{"compound": "GdP5", "space_group": "P21/m", "method": "DFT (PBEsol)", "magnetic moment [μB/atom]": 1.16}
{"compound": "ULi2Br6", "space_group": "#12", "system": "(110) facet, 11.4 Å thick", "method": "DFT (PBEsol)", "magnetic moment [μB/atom]": 0.22}
{"compound": "CrGe2F6", "space_group": "#2", "system": "2D form, 1 monolayer", "method": "HSE06+SOC", "magnetic moment [μB/atom]": 0.44}
{"compound": "PtCo2", "space_group": "#139", "system": "(110) facet, 9.3 Å thick", "method": "DFT (PBEsol)", "magnetic moment [μB/atom]": 1.31}